Ac2MnO2Se2 [P-1]
functional: r2SCAN meta-GGA
calculated largest gap near E$_{F}$: 1.917 eV
calculated HOMO-LUMO gap: 1.917 eV

tetragonal RhScLaSi$_{2}$ [I$\bar{4}$m2], neutral antisite rhodium on the scandium sublattice, 25-atom supercell, referenced to the pure elements
functional: r2SCAN meta-GGA
E$_{form}$: -0.44 eV

monoclinic Hf$_{3}$Ca$_{2}$O$_{8}$ (1 0 0) [C2/m], thickness t = 10.5 Å
functional: OFR2
calculated band gap E$_{g}$: 3.52 eV

Pt4InP [P4/mmm], neutral Pt-on-In antisite, 24-atom cell, from the pure elements
functional: LAK
remark: doubtful: it includes the strain energy of another functional's geometry
E$_{form}$: 1.82 eV

tetragonal BiVHf [I4/mmm]
functional: DFT (PBEsol)
DOS near E$_{F}$ (about ±0.4 eV): 0.856 states/eV per atom
spin polarization around the Fermi energy: -13.14 %
maximum spin magnetic moment on a single atom: 0.507 μB

monoclinic HgCd$_{4}$Se$_{2}$Te$_{3}$ [Cm], substitutional arsenic impurity at the tellurium site (site 2 of 3), 1 in every 9 substituted
functional: MS-B86bl
remark: doubtful: the moment doesn't fit the electron count, so bands are partly filled on this k-mesh
total magnetic moment per cell: 0.555 μB
maximum spin magnetic moment on a single atom: 0.066 μB

orthorhombic RhScSi$_{3}$ [Cmmm], substitutional platinum impurity at the rhodium site, 25% Pt-doped
functional: DFT (PBEsol)
DOS near E$_{F}$ (about ±0.4 eV): 0.391 states/eV per atom

tetragonal Ru$_{2}$PuSi$_{2}$ (1 0 0) [I4/mmm], thickness t = 4.1 Å
functional: HSE06 hybrid DFT
net magnetization: 0.90 μ_B/atom

hexagonal MoHfSi (10$\bar{1}$0) [P$\bar{6}$2m], thickness t = 6.1 Å
functional: HSEsol
work function: 4.10 eV

tetragonal Ga$_{5}$MoSc$_{2}$ [I4mm], substitutional magnesium impurity at the scandium site, 1 in every 8 substituted
functional: r2SCAN meta-GGA
DOS near E$_{F}$ (about ±0.4 eV): 0.375 states/eV per atom

WMoSSe3 [P21/m], sheet, 2 layers
functional: r2SCAN+D3(BJ)
E$_{vac}$ − E$_{VBM}$: 5.05 eV

monoclinic Zn$_{4}$HgS$_{2}$Te$_{3}$ (0 1 0) [Cm], thickness t = 6.2 Å
functional: r2SCAN meta-GGA
E$_{surf}$: 0.30 J/m2

hexagonal AuSrP [P$\bar{6}$m2], substitutional silver impurity at the strontium site (site 1 of 2), 1 in every 12 substituted
functional: r2SCAN meta-GGA
DOS near E$_{F}$ (about ±0.4 eV): 0.124 states/eV per atom

Hf4AuZnN2 [P-6m2], (11-20) surface, 6.4 Å film
functional: r2SCAN meta-GGA
DOS near E$_{F}$ (about ±0.2 eV): 0.630 states/eV per atom

Ag2ClBr [Fmm2], (010) surface, 5.9 Å film
functional: MGGAC
E$_{vac}$ − E$_{VBM}$: 6.40 eV

monoclinic AgCa$_{5}$ [C2/m], neutral calcium vacancy (10-fold site), 36-site supercell, μ_Ag at the Ag-rich limit
functional: optPBE-vdW
remark: doubtful: it includes the strain energy of another functional's geometry
E$_{form}$: 0.90 eV

orthorhombic Zn$_{3}$MgSTe$_{3}$ [Amm2], substitutional selenium impurity at the sulfur site, 1 in every 4 substituted
functional: r2SCAN+D3(BJ)
calculated largest gap near E$_{F}$: 1.039 eV
calculated HOMO-LUMO gap: 1.039 eV

Ni5Ge [Cmme], (110) surface, 8.1 Å film
functional: AM05
work function: 4.82 eV

tetragonal RhCaSb$_{2}$ [P4/nmm]
functional: HSE12
remark: doubtful
DOS near E$_{F}$ (about ±0.2 eV): 0.435 states/eV per atom

orthorhombic SnSc$_{2}$MgSi [Pmc2$_{1}$]
functional: LAK
DOS near E$_{F}$ (about ±0.4 eV): 0.389 states/eV per atom
mixing energy relative to MgSc$_{2}$Sn$_{2}$ and MgSc$_{2}$Si$_{2}$ in the P4/mbm structure: 45.22 meV per atom

Ta2Mo9 [P-1], Nb substituting for Ta, 1 in 6
functional: r2SCAN meta-GGA
substitution energy: 0.19 eV

tetragonal NbSiSb [P4/nmm], substitutional bismuth impurity at the antimony site, 1 in every 8 substituted
functional: HSE06 hybrid DFT
remark: doubtful: it includes the strain energy of another functional's geometry
substitution energy: 0.85 eV

orthorhombic Mg$_{2}$SiO$_{4}$ (0 0 1) [Fddd], thickness t = 10.8 Å
functional: HSE06 hybrid DFT
calculated band gap E$_{g}$: 5.07 eV
experimental value: bulk Mg2SiO4 (forsterite, Pnma): band gap 8.7 eV (300 K, normal-incidence specular reflectance)

tetragonal Zr$_{8}$La [I4/mmm]
functional: HSE06 hybrid DFT
calculated band gap E$_{g}$: 0.00 eV